{"compound": "Mn5Co6Ga", "space_group": "Cmmm, No. 65", "method": "SOGGA", "density of states within about 0.4 eV of the Fermi level [states/eV per atom]": 0.738, "spin polarisation near the Fermi level [%]": 73.83, "largest spin moment on one atom [μB]": 2.772}